Calculated properties

gaseous MoCl(OEt)⁺, quartet, cation of: chloro(ethoxo)molybdenum | ωB97X-D3(BJ) | Mo–Cl separation: 2.192 Å | Mo–O separation: 1.761 Å | θ_Cl-Mo-O: 138 deg
dissociation of adsorbed Ni(CH$_2$CHCH) into adsorbed Ni and adsorbed CH$_2$CHCH on the Si-terminated NiSi$_2$(111) surface | rev-vdW-DF2 (remark: the saddle is mainly another motion than the bond's breaking) | d(Ni–C) at the transition state for the bond being cleaved: 2.17 Å | ν‡ (magnitude of the imaginary frequency, fixed slab): 155 cm-1 | Bader charge on the adsorbate in the transition state (net): -1.12 e | E$_{ZPE}$(TS) − E$_{ZPE}$(IS): -0.04 eV